DFT results

Rh2MoO6 (P42/mnm); r2SCAN meta-GGA; occupied O p-band center: -4.83 eV
Ra₇Rh₂O₁₁ (I4/mmm, tetragonal); DFT (PBEsol); occupied O p-band center: -2.38 eV